With r²SCAN, we obtain for Zr19Te20 (space group Pm) a crystallographic density Dx of 7.30 g cm⁻³, a formation energy ΔEcp relative to the most competing phases of 33 meV/atom, a cohesive energy of 4.95 eV atom⁻¹ and a total DOS at the Fermi energy of 0.24 per eV per atom.
With r2SCAN+D4, we obtain for monoclinic Fr₃SbTe₃ (space group C2/c) a crystallographic density Dx of 5.67 g cm⁻³ and a formation energy ΔEcp relative to the most competing phases of -59 meV/atom.
Calculations on triclinic Ca₃Ga₂Te₂O₁₂ (space group P1) with r²SCAN yield a crystallographic density Dx of 5.31 g cm⁻³, a formation energy ΔEcp relative to the most competing phases of 68 meV/atom and a cohesive energy of 4.77 eV atom⁻¹.
Calculations on trigonal NaZr₂BTe₂ (space group P-3m1) with r2SCAN+rVV10 yield a crystallographic density Dx of 5.88 g cm⁻³, a cohesive energy of 5.00 eV atom⁻¹ and a total DOS at the Fermi energy of 0.268 per eV per atom.
Calculations on trigonal Cs₂PrTe₂I (space group P-3m1) with r2SCAN+rVV10 yield a crystallographic density Dx of 4.82 g cm⁻³ and a formation energy ΔEcp relative to the most competing phases of 38 meV/atom.
Calculations on triclinic K₁₆Cd₈Te₁₅ (space group P1) with r2SCAN+rVV10 yield a crystallographic density Dx of 3.87 g cm⁻³, a formation energy ΔEcp relative to the most competing phases of 30 meV/atom and a cohesive energy of 2.60 eV atom⁻¹.
With r2SCAN+rVV10, we obtain for monoclinic Ba₁₂Ga₃AlTe₂O₂₄ (space group Pm) a crystallographic density Dx of 6.47 g cm⁻³, a formation energy ΔEcp relative to the most competing phases of 28 meV/atom and a cohesive energy of 5.36 eV atom⁻¹.
With r2SCAN+rVV10, we obtain for KLaCu2Sb2S6 (space group Pmn21) a crystallographic density Dx of 4.60 g cm⁻³, a formation energy ΔEcp relative to the most competing phases of 48 meV/atom and a cohesive energy of 4.05 eV atom⁻¹.